Calculated properties

HSE06 gives Al6C3N2 [R-3m] a computed widest band gap in the vicinity of the Fermi level of 0.440 eV and a computed occupied-unoccupied gap of 0.440 eV.
B1WC predicts that V<sub>Te</sub> (q = 0) (site 3 of 3) in HgZnSTe [P3m1, trigonal] (36-atom cell) has a computed widest band gap in the vicinity of the Fermi level of 1.329 eV and a computed occupied-unoccupied gap of 1.329 eV.